Ag1 Ge2 Te3 (010) (P-1, No. 2) by RPBE (remark: on (010), nearest to Ag and Ge) → final-state energy E_FS for CO2 dissociation (adjacent fragments, RPBE) 2.21 eV
CdIn4Sb4S (R3m), (11-20) surface by RPBE (remark: on (11−20), C nearest to In, O to In and Sb) → final-state energy E_FS for CO2 dissociation (adjacent fragments, RPBE) 1.61 eV
Co1 Ni1 Ti2 (110) (P4/mmm, No. 123) by RPBE (remark: on (110), C next to Co, O to Co and Ti) → final-state energy E_FS for CO2 dissociation (adjacent fragments, RPBE) -3.08 eV